Simulation summary

| Compound | Space group | System | Theory | Remark | Result |
|---|---|---|---|---|---|
| yttrium tetraboride (YB4) | P4/mbm, No. 127 | - | TM | - | density of states N(E) averaged over approximately EF ± 0.4 eV 0.117 states/eV per atom |
| MgRh2PtB | P4/mmm, No. 123 | Ga on the B site (GaB), 1 in 8 | r²SCAN | doubtful: a label or description may not fit the structure that was computed | ⟨d⟩ from the doped site to its 6 NNs 2.484 angstrom |
| Sc2S2BrI | Pmm2, No. 25 | nanosheet, 1 layer | rVV10 | doubtful | ionization potential (IP) 6.3 eV |
| Cs2K3NaI6 | Cm, No. 8 | - | r²SCAN | - | ΔHf -1.8 eV per atom |
| MgPt5Ag2 | C2/m, No. 12 | - | r²SCAN | - | density of states N(E) averaged over approximately EF ± 0.4 eV 0.611 states/eV per atom |
| CsUAuSe3 | Cmcm, No. 63 | - | GGA-PBEsol | - | lattice parameter a 4.124 angstrom; lattice parameter b 15.84 angstrom; cell length c 10.54 angstrom; ρ 7.768 g/cc; mean NN distance 2.778 angstrom; minimum nearest-neighbour distance 2.544 angstrom |
| K2BF6 | Cm, No. 8 | - | GGA-PBEsol | - | density of states N(E) averaged over approximately EF ± 0.4 eV 0.282 states/eV per atom |
| TeSe2 | - | Ta substituting for Te in a sheet, 1 in 16 | GGA-PBEsol | doubtful | substitutional energy -2.1 eV |
| SrRhZnIn | R3m, No. 160 | (11-20) slab, 4.4 Å film | r²SCAN | - | density of states N(E) averaged over approximately EF ± 0.2 eV 0.615 states/eV per atom |
| IrPt2Al4 | C2/m | - | r²SCAN+rVV10 | - | density of states N(E) averaged over approximately EF ± 0.4 eV 0.136 states/eV per atom |
| Li2RuBr6 | P-31m | sheet, 2 layers | rVV10 | - | net magnetization 0.2 μB/atom |
| LaTaN2O | Fmmm, No. 69 | - | mBJ | doubtful | conduction-band effective mass 0.35 mₑ |
| LaPtPdIn | P-6m2 | (11-20) surface, 11.5 Å film | GGA-PBEsol | doubtful | density of states N(E) averaged over approximately EF ± 0.2 eV 0.498 states/eV per atom |
| Ta8Rh2GaSn | P422, No. 89 | - | BLYP | - | calculated electronic band gap 0.0 eV |
| MgRh2Bi4 | R-3m, No. 166 | (10-11) slab, 3.9 Å film | HSE | - | WF 4.3 eV |
| Fe3WB4 | Pc, No. 7 | - | MACE-MPA-0 (machine-learned potential) | - | aggregate shear-wave velocity VS 3.625 km s⁻¹; Debye temperature from elastic constants 585.8 K |